DFT results

compound; space group; case; theory; work function φ [eV]
CuGeSiP3(001) slab; Cm; top layer a half layer of Cu, then P; r2SCAN; 4.66
ordered W0.25Mo0.75(100) slab; P4/mmm; top layer 2 Mo, then WMo; r2SCAN; 3.79
ordered Hf0.375Zr0.625N(01-12) slab; R-3m; top layer HfZr3N4, then Hf2Zr2N4; r2SCAN; 2.04
C15 HfFe2(110) slab; -; top layer Fe, then HfFe; r2SCAN; 3.97
CaYRh2Ga(001) slab; Imm2; top layer Ca, then Rh2Ga; r2SCAN; 2.24
Sm2Co7B3(0001) slab; P6/mmm; top layer 3 Co, then Sm; r2SCAN; 4.60
ZnMnHfS4(011) slab; Imma; top layer a half layer of S, then Zn; r2SCAN; 4.72
V5Ga2C3(10-11) slab; R-3m; top layer Ga, then V, V, C, C and V; r2SCAN; 4.30